Formula & Case & Functional & Remark & O 1s binding energy shift without final-state effects, relative to the O average in the defect-free film [eV] & Initial-state O 1s core-level shift (CLS) from the same atom's binding energy in the pristine structure [eV] \\
\hline
amorphous InGaZnO4 of low density (4.75 g/cm³) & O atom (bonded to 1 Ga and 3 Zn; 3.85 Å from the defect) at an O vacancy holding two H (charge +2; as one H on metal and a hydroxyl; the missing O was bonded to 2 In and 1 Ga; nearest metals Ga at 1.7 Å, In at 2.0 Å, In at 2.4 Å, Ga at 3.3 Å and Zn at 3.8 Å) & r²SCAN & not checked against measurements; a learned potential made the glass; without the cell's charged background, about 0.2 eV higher per unit of positive charge; with the core hole its sign may differ & 0.37 & 0.22 \\